* ordered K<sub>0.5</sub>Na<sub>0.5</sub>AgSe in No. 8: PBE+D3 (remark: doubtful: it includes the strain energy of another functional's geometry) energy of mixing ΔE<sub>mix</sub> (reference states: KAg<sub>3</sub>Se<sub>2</sub> and KNa<sub>3</sub>Se<sub>2</sub>, both in space group C2/m) -2.040 meV per atom